{"formula": "CaPtF6(01-12) (R-3) on InGaSb2(100) (P-4m2) [zincblende (110)]", "xc": "r2SCAN+rVV10", "ideal work of separation (W_sep) [J/m^2]": 0.547, "minimum atom–atom distance between film and substrate [angstrom]": 2.00, "interface dipole potential step ΔV [eV]": 0.620}
{"formula": "Sr(0001) (P63/mmc) on KF(100) (Fm-3m)", "xc": "r2SCAN+rVV10", "minimum atom–atom distance between film and substrate [angstrom]": 2.52, "interface dipole potential step ΔV [eV]": 3.01}
{"formula": "LaRh(001) (Cmcm) on SrO(100) (Fm-3m), fit 2", "xc": "r2SCAN+rVV10", "remark": "this method failed a lab check: work of separation", "ideal work of separation (W_sep) [J/m^2]": 1.03}
{"formula": "SrGa4O7(110) (C2/c) grown on BaO(100) (Fm-3m)", "xc": "r2SCAN+rVV10 with HSE06 band edges", "valence band offset Ev(SrGa4O7) − Ev(BaO) [eV]": -1.63, "conduction band offset Ec(SrGa4O7) − Ec(BaO) [eV]": -0.479}
{"formula": "SrSn(001) (Cmcm) on NdCuS2(001) (P21/c)", "xc": "r2SCAN+rVV10", "minimum atom–atom distance between film and substrate [angstrom]": 2.55, "interface dipole potential step ΔV [eV]": -0.681}
{"formula": "GaAs/In0.25Al0.75As on GaAs(110)", "xc": "HSE06 + SOC", "conduction band offset Ec(In0.25Al0.75As) − Ec(GaAs) [eV]": 0.0864, "valence band offset Ev(GaAs) − Ev(In0.25Al0.75As) [eV]": 0.271, "calculated Eg(GaAs) [eV]": 1.30, "calculated Eg(In0.25Al0.75As) [eV]": 1.66}
{"formula": "HfS3(001) (P21/m) grown on MgS(100) (Fm-3m)", "xc": "r2SCAN+rVV10 with HSE06 band edges", "valence band offset Ev(HfS3) − Ev(MgS) [eV]": -0.687, "conduction band offset Ec(HfS3) − Ec(MgS) [eV]": -2.58}
{"formula": "ScSe(100) (Fm-3m) on Sb2S3(100) (Pnma)", "xc": "r2SCAN+rVV10", "remark": "this method failed a lab check: work of separation", "ideal work of separation (W_sep) [J/m^2]": 0.911}
{"formula": "R-3m NaTlO2(10-14) on Fd-3m Ge(110)", "xc": "r2SCAN+rVV10 with HSE06 band edges", "valence band offset Ev(NaTlO2) − Ev(Ge) [eV]": -2.45, "conduction band offset Ec(NaTlO2) − Ec(Ge) [eV]": -1.30}
{"formula": "2L-Ca2CuO2Br2", "xc": "r2SCAN+rVV10", "remark": "this method failed a lab check: normal stiffness", "interlayer normal stiffness [GPa/nm]": 36.8}
{"formula": "R-3m PdCoO2(01-12) on P4mm BaTiO3(110)", "xc": "r2SCAN+rVV10", "minimum atom–atom distance between film and substrate [angstrom]": 1.88, "interface dipole potential step ΔV [eV]": 1.28}
{"formula": "Cu(100) (Fm-3m) on CaS(100) (Fm-3m)", "xc": "r2SCAN+rVV10", "remark": "this method failed a lab check: work of separation", "ideal work of separation (W_sep) [J/m^2]": 0.973}